* hexagonal Ga<sub>6</sub>Rh<sub>4</sub>Y in P-6m2, Au<sub>Rh</sub> (10-fold site), 1 in 12: r2SCAN+rVV10 near-Fermi-level density of states (DOS, window half-width ≈ 0.4 eV) 0.391 states/eV per atom
* trigonal PdYZn in P31m, Hf<sub>Y</sub>, 1 in 9: r2SCAN+SOC near-Fermi-level density of states (DOS, window half-width ≈ 0.4 eV) 0.635 states/eV per atom
* tetragonal P<sub>3</sub>Rh<sub>4</sub>Sr in P4/mmm: vdW-DF3-opt1 near-Fermi-level density of states (DOS, window half-width ≈ 0.4 eV) 0.387 states/eV per atom
* trigonal Mg<sub>3</sub>Pt<sub>2</sub>Rh in P-3m1: BLYP near-Fermi-level density of states (DOS, window half-width ≈ 0.4 eV) 0.240 states/eV per atom
* Fe4CoGa in P4/mmm: r2SCAN+rVV10 near-Fermi-level density of states (DOS, window half-width ≈ 0.4 eV) 0.563 states/eV per atom, degree of spin polarisation around E<sub>F</sub> -45.79 %, largest single-site spin moment (m<sub>max</sub>) 2.904 μB
* tetragonal Al<sub>4</sub>MoTi in I-4m2, W<sub>Mo</sub>, 1 in 4: OFR2 near-Fermi-level density of states (DOS, window half-width ≈ 0.4 eV) 0.607 states/eV per atom
* hexagonal Ag<sub>2</sub>S<sub>6</sub>TeV<sub>3</sub> in P-62m, N<sub>S</sub> (4-fold site), 16.7% N: PBEsol near-Fermi-level density of states (DOS, window half-width ≈ 0.4 eV) 0.499 states/eV per atom
* PtSbSe in P3m1, Ge substituting for Sb, 1 in 9: r2SCAN near-Fermi-level density of states (DOS, window half-width ≈ 0.4 eV) 0.407 states/eV per atom
* CaScS2 in R-3m, Mg substituting for Ca, 1 in 7: r2SCAN near-Fermi-level density of states (DOS, window half-width ≈ 0.4 eV) 0.420 states/eV per atom
* orthorhombic Ag<sub>2</sub>Ca<sub>5</sub>Cd in Fmmm: optB88-vdW near-Fermi-level density of states (DOS, window half-width ≈ 0.4 eV) 0.730 states/eV per atom
* FeCoNi2B2 in Cm, Mn substituting for Co, 1 in 6: PBEsol near-Fermi-level density of states (DOS, window half-width ≈ 0.4 eV) 0.893 states/eV per atom, degree of spin polarisation around E<sub>F</sub> -36.31 %, net μ<sub>spin</sub> per cell 18.57 μB, largest single-site spin moment (m<sub>max</sub>) 2.073 μB
* V5B2C in I4/mcm, neutral B vacancy, 32-atom cell: PBEsol near-Fermi-level density of states (DOS, window half-width ≈ 0.4 eV) 0.545 states/eV per atom